Q: What does transition-state theory on r2SCAN+rVV10 give for the reaction O-H* + HfCl4 → O-HfCl3* + HCl at a full inhibitor layer of butylphosphonic acid (bound by BuPO3H2 + OH* → PC4H10O3* + H2O; 5.4 per nm²), less one molecule per cell, on a-Al₂O₃ slab with 7.2 surface OH per nm² (1.11 nm² supercell, gas pressure 10 Pa) (remark: not checked against measurements; from a constrained structure, not a true saddle; one patch of a glass that a learned potential made; the products lie above the transition state; the reference layer relaxed to a lower form; the slab has a lower form; the top may be a constrained point on the way into the layer; with estimated vibrations)?
A: The log10 of the prefactor of the reaction from the adsorbed state in s⁻¹ (250 °C) is 13.1 and the log10 of the rate constant of the reaction from the adsorbed state in s⁻¹ (250 °C) is 6.2.

Q: What does transition-state theory on r2SCAN+rVV10 give for the reaction Mo(cht)(CO)3 → Mo(cht)(CO)2* + CO (Mo(cht)(CO)3 = tricarbonyl(cycloheptatriene)molybdenum) at a full inhibitor layer of butylphosphonic acid (bound by BuPO3H2 + OH* → PC4H10O3* + H2O; 3.4 per nm²), less one molecule per cell, on a-SiO₂ slab with 4.1 surface OH per nm² (1.45 nm² supercell, gas pressure 10 Pa) (remark: not checked against measurements; a spectator ligand has slipped on or left its metal; from a constrained structure, not a true saddle; one patch of a glass that a learned potential made; the slab has a lower form; with estimated vibrations)?
A: The log10 of the prefactor of the reaction from the adsorbed state in s⁻¹ (250 °C) is 12.8 and the log10 of the rate constant of the reaction from the adsorbed state in s⁻¹ (250 °C) is -7.8.

Q: What does transition-state theory on r2SCAN+rVV10 give for the reaction HfCp2Cl2 → C10H9Cl2Hf* + H* (by C-H scission; HfCp2Cl2 = dichlorobis(cyclopentadienyl)hafnium) at a full inhibitor layer of acetic acid (bound by AcOH → C2H3O2* + ½ H2; 7.6 per nm²) on bare Ru(0001) (1.57 nm² cell, gas at 10 Pa) (remark: not checked against measurements; a surface atom is drawn up, over an unknown barrier; from a constrained structure, not a true saddle; with estimated vibrations)?
A: The log10 of the prefactor of the reaction from the adsorbed state in s⁻¹ (250 °C) is 12.2 and the log10 of the rate constant of the reaction from the adsorbed state in s⁻¹ (250 °C) is -44.3.

Task: estimate the transition-state theory on r2SCAN+rVV10 result for the reaction Ru(dmbd)(CO)2* + H2 → RuH(CO)2(dmbd·H)* on β-Si3N4(0001) with 6.0 OH and 6.0 NH per nm², carrying the product of Ru(dmbd)(CO)3 → Ru(dmbd)(CO)2* + CO (1.50 nm² cell, gas at 10 Pa) (remark: not checked against measurements; a lower path may exist; the saddle may be that of another motion; the slab has a lower form).
Answer: log10 of the prefactor of the reaction from the adsorbed state in s⁻¹ (250 °C) 13.7 and log10 of the rate constant of the reaction from the adsorbed state in s⁻¹ (250 °C) 5.3

Q: What does transition-state theory on r2SCAN+rVV10 give for the reaction [CH3O3S]* + MoCl5 → Cl* + [CH3O3S]MoCl4* at a full inhibitor layer of methanesulfonic acid (bound by MeSO3H → CH3SO3* + ½ H2; 6.1 per nm²), less one molecule per cell, on clean (110) surface of tungsten (1.48 nm² supercell, gas pressure 10 Pa) (remark: not checked against measurements; the reference layer relaxed to a lower form; with estimated vibrations)?
A: The log10 of the prefactor of the reaction from the adsorbed state in s⁻¹ (400 °C) is 13.2 and the log10 of the rate constant of the reaction from the adsorbed state in s⁻¹ (400 °C) is -3.6.

Q: What does transition-state theory on r2SCAN+rVV10 give for the reaction [C6H6N]* + RuCp2 → C5H5* + [C6H6N]Ru(C5H5) (RuCp2 = bis(cyclopentadienyl)ruthenium) at a full inhibitor layer of aniline (bound by aniline → C6H6N* + ½ H2; 5.4 per nm²) on clean (111) surface of copper (1.48 nm² supercell, gas pressure 10 Pa) (remark: not checked against measurements; a higher saddle may lie on the way; a surface atom is drawn up, over an unknown barrier; an inhibitor lifts off the surface, over an unknown barrier; from a constrained structure, not a true saddle; includes a rearrangement of the surface; the products lie above the transition state; the top may be a constrained point on the way into the layer; with estimated vibrations)?
A: The log10 of the prefactor of the reaction from the adsorbed state in s⁻¹ (250 °C) is 12.7 and the log10 of the rate constant of the reaction from the adsorbed state in s⁻¹ (250 °C) is -23.1.

Q: What does transition-state theory on r2SCAN+rVV10 give for the reaction [C5H7O2]* + MoCl5 → Cl* + [C5H7O2]MoCl4* at a full inhibitor layer of acetylacetone (enol) (bound by Hacac + OH* → C5H7O2* + H2O; 3.3 per nm²), less one molecule per cell, on a-HfO₂ slab with 6.7 surface OH per nm² (1.19 nm² supercell, gas pressure 10 Pa) (remark: not checked against measurements; its electronic state is in doubt; one patch of a glass that a learned potential made; with estimated vibrations)?
A: The log10 of the prefactor of the reaction from the adsorbed state in s⁻¹ (400 °C) is 12.0 and the log10 of the rate constant of the reaction from the adsorbed state in s⁻¹ (400 °C) is 4.9.

Q: What does transition-state theory on r2SCAN+rVV10 give for the reaction [C4H9S]* + InMe3 → Me* + [C4H9S]InMe2* (InMe3 = trimethylindium) at a full inhibitor layer of butanethiol (bound by BuSH → C4H9S* + ½ H2; 5.9 per nm²), less one molecule per cell, on bare Mo(110) (1.54 nm² cell, gas at 10 Pa) (remark: not checked against measurements; from a constrained structure, not a true saddle; with estimated vibrations)?
A: The log10 of the prefactor of the reaction from the adsorbed state in s⁻¹ (250 °C) is 10.8 and the log10 of the rate constant of the reaction from the adsorbed state in s⁻¹ (250 °C) is 12.5.

Q: What does transition-state theory on r2SCAN+rVV10 give for the reaction MoO2Cl2 → MoO2Cl* + Cl* on a-WO₃ with 4.1 OH/nm² (W native oxide model) (1.46 nm² supercell, gas pressure 10 Pa) (remark: this method missed its lab check on sticking probabilities; one patch of a glass that a learned potential made; the saddle may be that of another motion; with estimated vibrations)?
A: The log10 of the prefactor of the reaction from the adsorbed state in s⁻¹ (250 °C) is 12.1 and the log10 of the rate constant of the reaction from the adsorbed state in s⁻¹ (250 °C) is 9.6.

Q: What does transition-state theory on r2SCAN+rVV10 give for the reaction [C5H9O2]* + MoCl5 → Cl* + [C5H9O2]MoCl4* at a full inhibitor layer of pivalic acid (bound by tBuCOOH → C5H9O2* + ½ H2; 3.9 per nm²) on bare TiN(100) slab (1.78 nm² supercell, gas pressure 10 Pa) (remark: not checked against measurements; each molecule is taken to wait as the bound ion; from a constrained structure, not a true saddle; the adsorbed precursor is ionized, so this holds only at about one per cell; the reference layer relaxed to a lower form; with estimated vibrations)?
A: The log10 of the prefactor of the reaction from the adsorbed state in s⁻¹ (400 °C) is 10.8 and the log10 of the rate constant of the reaction from the adsorbed state in s⁻¹ (400 °C) is -16.0.